Computed values

According to r2SCAN with HSE06 band edges, a Ge substitutional on Zn (Ge_Zn) in ordered Mg0.25Zn0.75Se (P-43m) (an ordered alloy) (remark: such peaks were too low in GaN) has a PL peak position for radiative hole capture by the 0 charge state of 0.94 eV.
At the r2SCAN with HSE06 band edges level, a Pt substitutional on Ba (Pt_Ba) in rhombohedral BTO (remark: a charge may not be stable; such peaks were too low in GaN) shows a luminescence band maximum for radiative capture of an electron by the defect with charge +1 of 1.26 eV.
At the r2SCAN with HSE06 band edges level, Mo on Mg's site in MgZnO2 (Pmc21) (an ordered alloy) (remark: an unsure finite-size correction; such peaks were too low in GaN) shows a luminescence band maximum for radiative capture of an electron by the defect with charge +3 of 1.59 eV.